AgLa$_{2}$P$_{2}$O (C2/m), p-type conduction; HSE06+SOC; Seebeck coefficient α for a doping density of 1e+18/cm³ at 600 K: 476 uV/K; Seebeck coefficient α for a doping density of 1e+19/cm³ at 600 K: 355 uV/K; Seebeck coefficient α for a doping density of 1e+20/cm³ at 600 K: 167 uV/K; Seebeck coefficient α for a doping density of 1e+21/cm³ at 600 K: 45 uV/K
YbClF (P4/nmm), p-type conduction; HSE06+SOC (remark: The holes are so heavy that they may hop rather than move in bands, which the calculation assumes); Seebeck coefficient α for a doping density of 1e+18/cm³ at 600 K: 1025 uV/K; Seebeck coefficient α for a doping density of 1e+19/cm³ at 600 K: 826 uV/K; Seebeck coefficient α for a doping density of 1e+20/cm³ at 600 K: 628 uV/K; Seebeck coefficient α for a doping density of 1e+21/cm³ at 600 K: 429 uV/K